Calculated properties

Calculations on orthorhombic MnTa₃ in No. 65 with DFT (LDA) yield a density of electronic states g(E) within roughly 0.2 eV on either side of the Fermi level of 0.913 states/eV per atom and a mean carrier speed at the Fermi energy of 4.201 10⁵ m/s.
Calculations on β-LiAl in Fd-3m (+1.5% biaxial strain in the (110) plane) with BLYP yield a density of electronic states g(E) within roughly 0.2 eV on either side of the Fermi level of 0.178 states/eV per atom, a mean carrier speed at the Fermi energy of 5.311 10⁵ m/s, an E(ε) − E(0) of 2.230 meV/atom and a mean in-plane normal stress in the tension-positive convention of 1.447 GPa.
Calculations on monoclinic AlZn₂ in No. 12 (using the Au₂Al cell parameters) with N12 yield a density of electronic states g(E) within roughly 0.2 eV on either side of the Fermi level of 0.340 states/eV per atom.
With HISS, we obtain for SrCuGa2Sn in Imm2 a density of electronic states g(E) within roughly 0.2 eV on either side of the Fermi level of 0.299 states/eV per atom.
Calculations on tetragonal RuO₂ in No. 136 (under biaxial strain of +1% in the (110) plane) with optB88-vdW yield a density of electronic states g(E) within roughly 0.2 eV on either side of the Fermi level of 0.581 states/eV per atom.
Calculations on D019 Ti3In in P63/mmc with LDA (VWN) yield a density of electronic states g(E) within roughly 0.2 eV on either side of the Fermi level of 1.049 states/eV per atom.
Calculations on tetragonal SnIn in No. 123 (at p = 1 GPa) with DFT-PBEsol yield a density of electronic states g(E) within roughly 0.2 eV on either side of the Fermi level of 0.495 states/eV per atom and a mean carrier speed at the Fermi energy of 11.74 10⁵ m/s.
With MS1, we obtain for TiNbSi2As2 in P4mm a density of electronic states g(E) within roughly 0.2 eV on either side of the Fermi level of 0.290 states/eV per atom.
Measurements on unstrained RuSrO3 (perovskite, Pnma) find an ordered moment of 1.4 μB (for Ru, neutron diffraction). With DFT-HSE06, we obtain for tetragonal RuSrO₃ in No. 140 (under biaxial strain of +0.5% in the (110) plane) a density of electronic states g(E) within roughly 0.2 eV on either side of the Fermi level of 0.134 states/eV per atom, a spin polarization near EF of -99.99 %, a max. atomic spin moment ms of 1.265 Bohr magnetons, an E(ε) − E(0) of -1.645 meV/atom and a mean in-plane normal stress in the tension-positive convention of 1.674 GPa.
Calculations on PdAuZn in I4mm (+2.25% biaxial strain in the (001) plane, other dimensions held) with MS-PBEl yield a density of electronic states g(E) within roughly 0.2 eV on either side of the Fermi level of 0.301 states/eV per atom, a mean carrier speed at the Fermi energy of 8.763 10⁵ m/s, an E(ε) − E(0) of 13.73 meV/atom and a mean in-plane normal stress in the tension-positive convention of 6.355 GPa.
Calculations on orthorhombic MoHf in No. 35 with DFT (LDA) yield a density of electronic states g(E) within roughly 0.2 eV on either side of the Fermi level of 1.101 states/eV per atom.
Calculations on orthorhombic Au₂CuAg in No. 25 with r2SCAN+rVV10 yield a density of electronic states g(E) within roughly 0.2 eV on either side of the Fermi level of 0.276 states/eV per atom and a mean carrier speed at the Fermi energy of 10.96 10⁵ m/s.
Calculations on hexagonal Rh₃Ru in No. 194 with optB88-vdW yield a density of electronic states g(E) within roughly 0.2 eV on either side of the Fermi level of 1.429 states/eV per atom.
With DFT-r2SCAN, we obtain for tetragonal CuCo₂Nb in No. 123 (using the NbRh₂Cu cell parameters) a density of electronic states g(E) within roughly 0.2 eV on either side of the Fermi level of 1.154 states/eV per atom, a mean carrier speed at the Fermi energy of 2.322 10⁵ m/s, a spin polarization near EF of 43.48 % and a max. atomic spin moment ms of 1.427 Bohr magnetons.
With BEEF-vdW, we obtain for W2IrRu in P4/mmm a density of electronic states g(E) within roughly 0.2 eV on either side of the Fermi level of 0.779 states/eV per atom, a mean carrier speed at the Fermi energy of 5.447 10⁵ m/s, an orientationally averaged unscreened plasma frequency of 7.380 eV, an intraband plasma energy for polarisation parallel to the basal plane of 7.991 eV, a Drude ħω_p (c-axis component) of 5.973 eV and a product of resistivity and electron mean free path, averaged over directions of 6.163 10⁻¹⁶ Ω m².
With r2SCAN+rVV10, we obtain for PtPbAsO6 in P312 a density of electronic states g(E) within roughly 0.2 eV on either side of the Fermi level of 0.350 states/eV per atom.